Formula  Symmetry  System  Theory  Remark  Result
Cs₂AcYS₄  No. 10  arsenic incorporated on the sulfur sublattice (AsS) (next to 2 Ac and 1 Y), substitution level 1/16  r2SCAN  doubtful  largest atomic spin magnetic moment 0.565 μB
RhCoZnGa  No. 216  indium incorporated on the gallium sublattice (InGa), substitution level 1/8  r2SCAN  -  energy of substitution 0.98 eV
In₃GaTeSe₃  No. 31  neutral gallium-on-selenium antisite (GaSe) (site 3 of 3), periodic cell with 32 atoms  rVV10  doubtful: the moment doesn't fit the electron count, so bands are partly filled on this k-mesh  M_tot per cell 0.556 μB; largest atomic spin magnetic moment 0.102 μB
B20 PdAl  -  vanadium incorporated on the palladium sublattice, 12.5% V substitution  PBEsol+SOC  -  DOS within ~0.4 eV of EF 0.378 states/eV per atom; M_tot per cell 3.074 μB; largest atomic spin magnetic moment 2.189 μB; max. abs. orbital moment on a single atom 0.014 μB
Li₂Ba₂PSb(11-20) surface  No. 187  4.7 Å thick  PBEsol  -  E_vac − E_CBM 1.95 eV
Nb₆WAl  No. 200  -  r²SCAN+SOC  -  DOS within ~0.4 eV of EF 0.801 states/eV per atom
BiSbAs2  R3m  Ge substituting for Sb, 1 in 7  PET-OMAD-S (machine-learned potential)  doubtful: it includes the strain energy of another functional's geometry  energy of substitution 0.06 eV
Cs₂MoOBr₅(100) surface  No. 107  3.7 Å thick  HSE06  -  specific surface energy 0.10 J m⁻²